{"compound": "BaPd2Sb2", "space_group": "P4/nmm", "system": "r2SCAN structure", "method": "HSE06", "G/A (ballistic) across (001) [×10¹⁵ S/m²]": 0.166, "G/A (ballistic) across (100) [×10¹⁵ S/m²]": 0.528, "G/A (ballistic) across (110) [×10¹⁵ S/m²]": 0.524, "G/A (ballistic) across (101) [×10¹⁵ S/m²]": 0.491, "G/A (ballistic) across (111) [×10¹⁵ S/m²]": 0.503}
{"compound": "sublimation Al2(C7H10NO)2(Me)4(s) → Al2(C7H10NO)2(Me)4(g) (C7H10NO has SMILES [O-]N=C1CC2CCC1C2)", "system": "C2/c phase, molecular solid, 2 formula units in each primitive cell", "method": "r2SCAN-D4//rev-vdW-DF2", "remark": "the same calculation in rev-vdW-DF2 missed its lab check on differences between like compounds", "sublimation energy excluding zero-point and thermal contributions [kJ mol⁻¹]": 137.8, "enthalpy of sublimation at 298 K, estimated as the static sublimation energy minus 2RT [kJ mol⁻¹]": 132.8, "D4 term of the sublimation energy excluding zero-point and thermal effects [kJ mol⁻¹]": 87.5}
{"compound": "the reaction CH3CHCH* → CH2CHCH* + H* on Ni/Si-terminated NiSi(111)", "method": "r2SCAN+rVV10//rev-vdW-DF2", "remark": "the same calculation in rev-vdW-DF2 missed its lab check", "activation energy from the adsorbed reactant [eV]": 1.51}
{"compound": "amorphous HfO2 with 6.7×10¹⁴ OH/cm²", "system": "reaction C2H5S* → C2H4 + S* + H* at a full inhibitor layer of ethanethiol (bound by EtSH + OH* → C2H5S* + H2O; 3.3 per nm²), in-plane cell area 1.19 nm²", "method": "transition-state theory on optB88-vdW//r2SCAN+rVV10", "remark": "r2SCAN+rVV10 missed its lab check on layers' densities and losses; one patch of a glass that a learned potential made; the reference surface relaxed to a lower form; with estimated vibrations", "log10 of the site-normalized net reaction rate in s⁻¹ at 150 °C, with competing channels neglected": -9.2, "log10 of the site-normalized net reaction rate in s⁻¹ at 250 °C, with competing channels neglected": -5.1, "log10 of the site-normalized net reaction rate in s⁻¹ at 350 °C, with competing channels neglected": -2.2, "log10 of the site-normalized net reaction rate in s⁻¹ at 450 °C, with competing channels neglected": -0.2}